Simulation summary

binary-encounter-Bethe (BEB) theory on G0W0 levels//ωB97X-D3(BJ) gives gaseous AlCl(OEt) (name: chloro(ethoxo)aluminium) (remark: not checked against measurements) a ⟨σ_ion v⟩ for Maxwellian electrons at kT_e = 2 eV of 3.7e-16 m³/s, a ⟨σ_ion v⟩ for Maxwellian electrons at kT_e = 3 eV of 3e-15 m³/s, a ⟨σ_ion v⟩ for Maxwellian electrons at kT_e = 5 eV of 1.9e-14 m³/s and a ⟨σ_ion v⟩ for Maxwellian electrons at kT_e = 10 eV of 1e-13 m³/s.

binary-encounter-Bethe (BEB) theory on Hartree-Fock orbitals with an ωB97M-V threshold gives gaseous Pd(OH)(hfac) (name: (hexafluoroacetylacetonato)(hydroxo)palladium) (remark: not checked against measurements) a ⟨σ_ion v⟩ for Maxwellian electrons at kT_e = 2 eV of 2e-16 m³/s, a ⟨σ_ion v⟩ for Maxwellian electrons at kT_e = 3 eV of 1.8e-15 m³/s, a ⟨σ_ion v⟩ for Maxwellian electrons at kT_e = 5 eV of 1.4e-14 m³/s and a ⟨σ_ion v⟩ for Maxwellian electrons at kT_e = 10 eV of 9.4e-14 m³/s.

binary-encounter-Bethe (BEB) theory on G0W0 levels//ωB97X-D3(BJ) gives gaseous RuCp(SiH3)(CO) (name: carbonyl(cyclopentadienyl)(silyl)ruthenium) (remark: not checked against measurements) a ⟨σ_ion v⟩ for Maxwellian electrons at kT_e = 2 eV of 1.3e-15 m³/s, a ⟨σ_ion v⟩ for Maxwellian electrons at kT_e = 3 eV of 8.2e-15 m³/s, a ⟨σ_ion v⟩ for Maxwellian electrons at kT_e = 5 eV of 4.4e-14 m³/s and a ⟨σ_ion v⟩ for Maxwellian electrons at kT_e = 10 eV of 2e-13 m³/s.

binary-encounter-Bethe (BEB) theory on G0W0 levels//ωB97X-D3(BJ) predicts that gaseous Ru(CO)2(tBu-dad) (name: dicarbonyl(1,4-di-tert-butyl-1,4-diazabutadiene)ruthenium) (remark: not checked against measurements; a ground state's spin is unsure) has a ⟨σ_ion v⟩ for Maxwellian electrons at kT_e = 2 eV of 2e-15 m³/s, a ⟨σ_ion v⟩ for Maxwellian electrons at kT_e = 3 eV of 1.2e-14 m³/s, a ⟨σ_ion v⟩ for Maxwellian electrons at kT_e = 5 eV of 6.6e-14 m³/s and a ⟨σ_ion v⟩ for Maxwellian electrons at kT_e = 10 eV of 3.2e-13 m³/s.

binary-encounter-Bethe (BEB) theory on G0W0 levels//ωB97X-D3(BJ) gives gaseous SnF3(OH) (name: trifluoro(hydroxo)tin) (remark: not checked against measurements) a ⟨σ_ion v⟩ for Maxwellian electrons at kT_e = 2 eV of 2.8e-17 m³/s, a ⟨σ_ion v⟩ for Maxwellian electrons at kT_e = 3 eV of 4.5e-16 m³/s, a ⟨σ_ion v⟩ for Maxwellian electrons at kT_e = 5 eV of 4.9e-15 m³/s and a ⟨σ_ion v⟩ for Maxwellian electrons at kT_e = 10 eV of 3.8e-14 m³/s.

binary-encounter-Bethe (BEB) theory on G0W0 levels//ωB97X-D3(BJ) predicts that gaseous (SiF3)2O (name: hexafluorodisiloxane) (remark: not checked against measurements) has a ⟨σ_ion v⟩ for Maxwellian electrons at kT_e = 2 eV of 1.7e-17 m³/s, a ⟨σ_ion v⟩ for Maxwellian electrons at kT_e = 3 eV of 3.6e-16 m³/s, a ⟨σ_ion v⟩ for Maxwellian electrons at kT_e = 5 eV of 4.9e-15 m³/s and a ⟨σ_ion v⟩ for Maxwellian electrons at kT_e = 10 eV of 4.5e-14 m³/s.

binary-encounter-Bethe (BEB) theory on G0W0 levels//ωB97X-D3(BJ) gives gaseous ZrMe4 (name: tetramethylzirconium) (remark: not checked against measurements) a ⟨σ_ion v⟩ for Maxwellian electrons at kT_e = 2 eV of 6.6e-16 m³/s, a ⟨σ_ion v⟩ for Maxwellian electrons at kT_e = 3 eV of 5e-15 m³/s, a ⟨σ_ion v⟩ for Maxwellian electrons at kT_e = 5 eV of 3e-14 m³/s and a ⟨σ_ion v⟩ for Maxwellian electrons at kT_e = 10 eV of 1.5e-13 m³/s.

binary-encounter-Bethe (BEB) theory on G0W0 levels//ωB97X-D3(BJ) predicts that gaseous LaI2(OH) (name: hydroxodiiodolanthanum) (remark: not checked against measurements) has a ⟨σ_ion v⟩ for Maxwellian electrons at kT_e = 2 eV of 1.3e-15 m³/s, a ⟨σ_ion v⟩ for Maxwellian electrons at kT_e = 3 eV of 8.5e-15 m³/s, a ⟨σ_ion v⟩ for Maxwellian electrons at kT_e = 5 eV of 4.4e-14 m³/s and a ⟨σ_ion v⟩ for Maxwellian electrons at kT_e = 10 eV of 1.8e-13 m³/s.

binary-encounter-Bethe (BEB) theory on Hartree-Fock orbitals with an ωB97M-V threshold gives gaseous Pt(CO)2(NCMe) (name: (acetonitrile)dicarbonylplatinum) (remark: not checked against measurements) a ⟨σ_ion v⟩ for Maxwellian electrons at kT_e = 2 eV of 3.7e-16 m³/s, a ⟨σ_ion v⟩ for Maxwellian electrons at kT_e = 3 eV of 2.9e-15 m³/s, a ⟨σ_ion v⟩ for Maxwellian electrons at kT_e = 5 eV of 1.9e-14 m³/s and a ⟨σ_ion v⟩ for Maxwellian electrons at kT_e = 10 eV of 1e-13 m³/s.

binary-encounter-Bethe (BEB) theory on G0W0 levels//ωB97X-D3(BJ) predicts that gaseous NbF4(NEtMe) (name: (ethylmethylamido)tetrafluoroniobium) (remark: not checked against measurements) has a ⟨σ_ion v⟩ for Maxwellian electrons at kT_e = 2 eV of 1.6e-16 m³/s, a ⟨σ_ion v⟩ for Maxwellian electrons at kT_e = 3 eV of 1.8e-15 m³/s, a ⟨σ_ion v⟩ for Maxwellian electrons at kT_e = 5 eV of 1.5e-14 m³/s and a ⟨σ_ion v⟩ for Maxwellian electrons at kT_e = 10 eV of 1e-13 m³/s.

binary-encounter-Bethe (BEB) theory on G0W0 levels//ωB97X-D3(BJ) gives gaseous GeCl(OH)2 (name: chlorodihydroxogermanium) (remark: not checked against measurements) a ⟨σ_ion v⟩ for Maxwellian electrons at kT_e = 2 eV of 2e-16 m³/s, a ⟨σ_ion v⟩ for Maxwellian electrons at kT_e = 3 eV of 1.8e-15 m³/s, a ⟨σ_ion v⟩ for Maxwellian electrons at kT_e = 5 eV of 1.2e-14 m³/s and a ⟨σ_ion v⟩ for Maxwellian electrons at kT_e = 10 eV of 6.8e-14 m³/s.

binary-encounter-Bethe (BEB) theory on G0W0 levels//ωB97X-D3(BJ) predicts that gaseous Cu(OMe) (name: methoxocopper) (remark: not checked against measurements) has a ⟨σ_ion v⟩ for Maxwellian electrons at kT_e = 2 eV of 3.5e-16 m³/s, a ⟨σ_ion v⟩ for Maxwellian electrons at kT_e = 3 eV of 2.4e-15 m³/s, a ⟨σ_ion v⟩ for Maxwellian electrons at kT_e = 5 eV of 1.3e-14 m³/s and a ⟨σ_ion v⟩ for Maxwellian electrons at kT_e = 10 eV of 6.3e-14 m³/s.